Simulation summary

When CsYZr₂O₆ in No. 123 is calculated with PBE, the D_calc is 5.745 g cm⁻³, the mean distance to the closest neighbouring atom is 2.231 Å, the a-axis lattice constant is 4.165 Å, the lattice constant c is 8.336 Å and the average distance from the Zr site to its 6 nearest neighbors is 2.102 Å. We ran PBE on 2H delafossite AgAlO₂ and found that its D_calc is 6.065 g cm⁻³, its mean distance to the closest neighbouring atom is 1.989 Å, its a-axis lattice constant is 2.920 Å, its lattice constant c is 12.37 Å and its average distance from the Ag site to its 2 nearest neighbors is 2.132 Å. In experiments on it, a = 2.896, c = 12.219 Å (2H, single crystal, X-ray diffraction). When Mn₃Pd₃AsP₂ in No. 174 is calculated with PBEsol, the D_calc is 8.219 g cm⁻³, the mean distance to the closest neighbouring atom is 2.426 Å, the a-axis lattice constant is 6.358 Å, the lattice constant c is 3.584 Å and the average distance from the Pd site to its 4 nearest neighbors is 2.413 Å. When NiPd in No. 221 is calculated with PBE, the D_calc is 10.29 g cm⁻³, the mean distance to the closest neighbouring atom is 2.586 Å, the a-axis lattice constant is 2.987 Å and the average distance from the Pd site to its 8 nearest neighbors is 2.586 Å. When Tl₂NiZrTe₄ in No. 121 is calculated with PBEsol, the D_calc is 7.776 g cm⁻³, the mean distance to the closest neighbouring atom is 2.740 Å, the a-axis lattice constant is 8.306 Å, the lattice constant c is 6.619 Å and the average distance from the Zr site to its 4 nearest neighbors is 2.751 Å. When Ca₂BiNbO₆ in No. 87 is calculated with PBE, the D_calc is 5.514 g cm⁻³, the mean distance to the closest neighbouring atom is 2.125 Å, the a-axis lattice constant is 5.830 Å, the lattice constant c is 8.471 Å and the average distance from the Nb site to its 6 nearest neighbors is 1.995 Å. We ran PBEsol on A15 Ta₃Au in No. 223 (-1.5% biaxial strain in the (110) plane) and found that its D_calc is 17.96 g cm⁻³, its mean distance to the closest neighbouring atom is 2.644 Å, its min. Au–1NN distance is 2.862 Å, its distance from gold to the furthest atom in its first coordination sphere is 2.908 Å and its ε_zz (z normal to the (110) plane) is 1.677 %. When CaZrNi₁₀ in No. 191 is calculated with PBE, the D_calc is 7.485 g cm⁻³, the mean distance to the closest neighbouring atom is 2.474 Å, the a-axis lattice constant is 4.816 Å, the lattice constant c is 7.933 Å and the average distance from the Ca site to its 18 nearest neighbors is 3.014 Å. We ran PBEsol on Li₂TaVO₆ in No. 146 and found that its D_calc is 5.719 g cm⁻³, its mean distance to the closest neighbouring atom is 1.858 Å, its a-axis lattice constant is 5.047 Å, its lattice constant c is 13.49 Å and its average distance from the V site to its 6 nearest neighbors is 1.900 Å. When CuGaSeTe in P-6m2 is calculated with PBE+D3(BJ), the D_calc is 5.755 g cm⁻³, the mean distance to the closest neighbouring atom is 2.468 Å, the a-axis lattice constant is 4.056 Å, the lattice constant c is 13.76 Å and the average distance from the Cu site to its 4 nearest neighbors is 2.450 Å. When ScLuAl₂O₆ in No. 14 is calculated with r2SCAN, the D_calc is 5.526 g cm⁻³, the mean distance to the closest neighbouring atom is 1.843 Å, the a-axis lattice constant is 8.313 Å, the cell length b is 5.164 Å, the lattice constant c is 5.185 Å and the cell angle beta (conventional cell) is 92.97 deg. When CoPtCu₂Al₈ in No. 21 is calculated with PBE, the D_calc is 5.518 g cm⁻³, the mean distance to the closest neighbouring atom is 2.509 Å, the a-axis lattice constant is 4.911 Å, the cell length b is 8.579 Å, the lattice constant c is 8.528 Å and the average distance from the Co site to its 10 nearest neighbors is 2.512 Å.